First-principles data

Formula  Case  Method  Remark  Result
Si(111), with one OH on each top Si atom  ordered monolayer of the aminosilane C12H29NSi (O-H* + R-SiMe2(NMe2) → O-SiMe2R* + HNMe2, R = octyl)  BEEF-vdW on rev-vdW-DF2 geometries  this kind of calculation missed its lab check; at one density or more, includes a rearrangement of the surface  optimal packing density among 2.23, 2.61 and 3.13 (lowest energy per molecule) 2.23 molecules/nm²
uncovered (10-10) surface of hexagonal wurtzite-type ZnO  ordered monolayer of the alcohol C18H38O (R-OH → RO* + H*, R = octadecyl, H* on a surface anion)  BEEF-vdW on rev-vdW-DF2 geometries  this kind of calculation missed its lab check; at one density or more, protons moved, so the layer isn't quite the equation's product  optimal packing density among 2.98, 3.98 and 4.47 (lowest energy per molecule) 3.98 molecules/nm²
pristine (111) facet of Pt  ordered monolayer of the phosphonic acid C4H11O3P (R-PO(OH)2 → RPO3H* + ½ H2, R = butyl)  rev-vdW-DF2  this kind of calculation missed its lab check; at one density or more, includes a rearrangement of the surface  optimal packing density among 3.75, 4.28 and 5 (lowest energy per molecule) 3.75 molecules/nm²
bare tetragonal SrTiO3(001), SrO-ended  ordered monolayer of the thiol C4H10S (R-SH → RS* + H*, R = butyl, H* on a surface anion)  optB88-vdW on rev-vdW-DF2 geometries  this kind of calculation missed its lab check; at one density or more, protons moved, so the layer isn't quite the equation's product  grafting density that minimizes the energy per molecule (candidates 3.3 and 4.95) 3.30 molecules/nm²
pristine (111) facet of Ir  ordered monolayer of the thiol C11H22S (R-SH → RS* + ½ H2, R = undec-10-enyl)  r2SCAN+rVV10 on rev-vdW-DF2 geometries  this kind of calculation missed its lab check  optimal packing density among 3.93, 4.49 and 5.24 (lowest energy per molecule) 3.93 molecules/nm²
uncovered (110) surface of TiO2 with the rutile structure  ordered monolayer of the sulfonic acid C12H26O3S (R-SO3H → RSO3* + H*, R = dodecyl, H* on a surface anion)  rev-vdW-DF2  this kind of calculation missed its lab check; sensitive to the slab's thickness; at one density or more, not every molecule is bonded to the surface; at one density or more, protons moved, so the layer isn't quite the equation's product  optimal packing density among 2.61, 3.49 and 5.23 (lowest energy per molecule) 2.61 molecules/nm²
bare ZrN(100)  ordered monolayer of the carboxylic acid C7H6O2 (R-COOH → RCOO* + ½ H2, R = phenyl)  r2SCAN+rVV10 on rev-vdW-DF2 geometries  this kind of calculation missed its lab check  optimal packing density among 3.18, 3.82 and 4.77 (lowest energy per molecule) 4.77 molecules/nm²
pristine (111) facet of Al  ordered monolayer of the sulfonic acid C10H5F17O3S (R-SO3H → RSO3* + ½ H2, R = 1H,1H,2H,2H-perfluorodecyl)  r2SCAN+rVV10 on rev-vdW-DF2 geometries  this kind of calculation missed its lab check  optimal packing density among 2.42, 2.9 and 3.63 (lowest energy per molecule) 3.63 molecules/nm²
pristine (110) facet of Mo  ordered monolayer of the carboxylic acid C11H5F17O2 (R-COOH → RCOO* + ½ H2, R = 1H,1H,2H,2H-perfluorodecyl)  BEEF-vdW on rev-vdW-DF2 geometries  this kind of calculation missed its lab check; at one density or more, a carboxylate has bent over, and binds through its carbon too  optimal packing density among 2.38, 2.86 and 3.58 (lowest energy per molecule) 3.58 molecules/nm²
clean GaN(10-10) surface  ordered monolayer of the thiol C2H6S (R-SH → RS* + H*, R = ethyl, H* on a surface anion)  r2SCAN+rVV10 on rev-vdW-DF2 geometries  this kind of calculation missed its lab check  optimal packing density among 2.43, 3.04 and 4.06 (lowest energy per molecule) 3.04 molecules/nm²
pristine (111) facet of Au  ordered monolayer of the phosphonic acid C10H6F17O3P (R-PO(OH)2 → RPO3* + H2, R = 1H,1H,2H,2H-perfluorodecyl)  optB88-vdW on rev-vdW-DF2 geometries  this kind of calculation missed its lab check; without the herringbone reconstruction  optimal packing density among 2.29, 2.75 and 3.43 (lowest energy per molecule) 3.43 molecules/nm²
bare monoclinic WO3(001)  ordered monolayer of the phosphonic acid C6H2F5O3P (R-PO(OH)2 → RPO3H* + H*, R = pentafluorophenyl, H* on a surface anion)  rev-vdW-DF2  this kind of calculation missed its lab check; at one density or more, protons moved, so the layer isn't quite the equation's product  grafting density that minimizes the energy per molecule (candidates 1.84 and 3.69) 3.69 molecules/nm²
pristine (111) facet of Ni  ordered monolayer of the phosphonic acid C11H23O3P (R-PO(OH)2 → RPO3H* + ½ H2, R = undec-10-enyl)  r2SCAN+rVV10 on rev-vdW-DF2 geometries  this kind of calculation missed its lab check  optimal packing density among 3.21, 3.85 and 4.81 (lowest energy per molecule) 4.81 molecules/nm²
pristine (100) facet of Cu  ordered monolayer of the phosphonic acid C11H23O3P (R-PO(OH)2 → RPO3H* + ½ H2, R = undec-10-enyl)  optB88-vdW on rev-vdW-DF2 geometries  this kind of calculation missed its lab check; at one density or more, a proton has passed between the heads, so the equation gives their average form  optimal packing density among 3.94, 4.51 and 5.26 (lowest energy per molecule) 4.51 molecules/nm²
pristine (111) facet of Ag  ordered monolayer of the phosphonic acid C10H6F17O3P (R-PO(OH)2 → RPO3* + H2, R = 1H,1H,2H,2H-perfluorodecyl)  optB88-vdW on rev-vdW-DF2 geometries  this kind of calculation missed its lab check  optimal packing density among 2.32, 2.78 and 3.47 (lowest energy per molecule) 3.47 molecules/nm²
pristine (111) facet of Rh  ordered monolayer of the thiol C12H23F3S (R-SH → RS* + ½ H2, R = 12,12,12-trifluorododecyl)  BEEF-vdW on rev-vdW-DF2 geometries  this kind of calculation missed its lab check  optimal packing density among 3.22, 4.02 and 4.6 (lowest energy per molecule) 4.02 molecules/nm²
pristine (0001) facet of Co  ordered monolayer of the carboxylic acid C8H8O2 (R-COOH → RCOO* + ½ H2, R = benzyl)  r2SCAN+rVV10 on rev-vdW-DF2 geometries  this kind of calculation missed its lab check  optimal packing density among 3.17, 3.81 and 4.76 (lowest energy per molecule) 3.81 molecules/nm²
clean MgO(100) surface  ordered monolayer of the phosphonic acid C10H6F17O3P (R-PO(OH)2 → RPO3H* + H*, R = 1H,1H,2H,2H-perfluorodecyl, H* on a surface anion)  rev-vdW-DF2  this kind of calculation missed its lab check; at one density or more, protons moved, so the layer isn't quite the equation's product; at one density or more, the molecules pull a cation off the surface, and may etch it  optimal packing density among 2.84, 3.25 and 3.79 (lowest energy per molecule) 3.79 molecules/nm²